{"compound": "gaseous N2H⁺", "system": "singlet, cation of: diazenyl radical", "method": "ωB97X-D3(BJ)", "zero point energy (ZPE) [eV]": 0.453}
{"compound": "amorphous InGaZnO4 of low density (5.53 g/cm³)", "system": "In atom (bonded to 6 O at 2.08 to 2.39 Å), defect-free, quenched sample 6", "method": "DFT-r2SCAN", "remark": "such values missed their lab check, which had only other elements; a learned potential made the glass", "quadrupole coupling constant C_Q of ¹¹⁵In [MHz]": 215, "η (EFG)": 0.49}
{"compound": "WCl2Br3 → WCl2Br2 + Br (gas phase)", "method": "B2GP-PLYP-D3(BJ)//ωB97X-D3(BJ)", "remark": "not checked against measurements", "bond dissociation energy at 0 K [eV]": 2.29}
{"compound": "vitreous SiO2", "system": "one Xe atom, transition-state structure in the ring of 9 Si and 9 O forming one cell's limiting constriction, whose centre lies 2.21 Å from the nearest atom of the undistorted network, shortest contact 2.81 Å from guest Xe to host O", "method": "r2SCAN+rVV10", "remark": "a learned potential made the glass", "harmonic wavenumber ν̃ of the highest-frequency guest mode in a rigid glass matrix [1/cm]": 170, "harmonic wavenumber ν̃ of the 2nd highest guest mode in a rigid glass matrix [1/cm]": 80}